Calculations on BrCl₂IK₄ (P2/m) (3 + 3 superlattice) with LDA yield a formation energy of -1.98 eV per atom.
Calculations on an isolated sheet of Sb₂Se₂Te with HSE06 yield a calculated band gap of 1.08 eV.
Calculations on HgMgPtSi (P6₃mc) with PBE (remark: doubtful) yield a density of states within about 0.4 eV of the Fermi level of 0.385 states/eV per atom.
With r2SCAN, we obtain for NaInSe2 (I-42d) a density of 4.046 g/cm³, a mean distance to the nearest neighbour of 2.666 Å, a lattice constant a of 6.741 Å, a lattice constant c of 10.68 Å and a mean distance from Na to its 4 nearest neighbours of 2.883 Å.
With PBE+D3(BJ), we obtain for MoNbS₂Se₂ (P6̄m2) (2 + 2 superlattice) a volume of 19.0 Å³ per atom.
Calculations on Cd₂MgS₂Se₂Zn (P3m1) (2 + 2 superlattice) with PBE0@PBE yield a calculated band gap of 3.08 eV.
With rev-vdW-DF2, we obtain for Sn2Pb2SSe3 (Pm) (2 + 2 superlattice) a mean electron effective mass of 0.21 electron masses.
With PBEsol, we obtain for CGe₃Si₂Sn₂ (Pmm2) a density of states within about 0.4 eV of the Fermi level of 0.149 states/eV per atom.
With RPBE, we obtain for Fe₂SeTe (P6̄m2) a net magnetic moment of 1.15 μB per atom.
With PBEsol, we obtain for cubic perovskite BaGeO3 (Pm-3m) a calculated band gap of 0.00 eV.
Calculations on GeSiW₂ (Pmm2) with PBE yield a formation energy of 0.08 eV per atom.
Calculations on PdPt₃Si₄ (Pm) with PET-OMat-S (machine-learned potential) yield a formation energy of -0.64 eV per atom.